* clean Co(0001), ordered monolayer of the sulfonic acid C18H38O3S (R-SO3H → RSO3* + ½ H2, R = octadecyl), 3.81 molecules/nm², 1 per cell: optB88-vdW on rev-vdW-DF2 geometries (remark: not checked against measurements; uncertain by about 0.2 μB) change in the ferromagnetic slab's spin moment on coating 0.0 μB per molecule